First-principles data

We ran r2SCAN on Zr3SnSi4S2O14 (Pm) and found that its mean Zr–neighbor distance (7 nearest neighbors) is 2.230 Å and its mean Sn–neighbor distance (7 nearest neighbors) is 2.244 Å.
When Be2Al3GaO8 (Pm) is calculated with PBE, the V/N is 10.8 Å³/atom.
We ran PBE+D3(BJ) on a sheet of MoReS4 (Pmma) (1 layer) and found that its E_f is -0.60 eV/atom.
When MgZnO2 (P4/mmm) is calculated with r2SCAN, the mixing enthalpy with respect to Fm-3m MgO and Fm-3m ZnO is -4.591 meV per atom.